When the gas-phase silylation MoHCp(CO)3 + Si2H6 → Mo(SiH3)Cp(CO)3 + SiH4 is calculated with ωB97X-D3(BJ), the length of the reacting Mo–H bond in the first reactant is 1.70 Å, the BO_Mayer(Mo–H) of the reacting bond in reactant 1 is 0.72, the Hirshfeld charge of Mo in the first reactant is 0.30 e, the reactive silicon–silicon bond length in the second reactant is 2.33 Å, the order of the reacting silicon-silicon bond in the second reactant from Mayer analysis is 0.95 and the second reactant's Hirshfeld charge on the reaction-site silicon atom is 0.2 e.